PBEsol ΔSCF on r2SCAN+rVV10 geometries gives a surface Mo atom (bonded to O and 10 Mo, and to F of the adsorbate; 1.1 Å below the adsorbate-free surface's top heavy atom; one of 4 alike) beside reacted F2 (split into 2 × F (on Mo)) on Mo(110)-(2×1) with 0.5 ML of O in threefold hollow sites (θ = 0.89 nm⁻²) (remark: its lab check passed, but had no case like this; other products may be lower) a Mo 3d5/2 binding energy (referenced to the Fermi level, calibrated to one measured line) of 228.08 eV and a Mo 3d5/2 chemical shift referenced to the substrate's own Mo 3d5/2 line of 0.19 eV.